[PBE+D3(BJ)] W2SSe3 (P-1), neutral Se vacancy (site 3 of 3), 24-atom cell: calculated widest band gap in the vicinity of the Fermi level = 0.424 eV, calculated energy separation between the highest filled and lowest empty states = 0.424 eV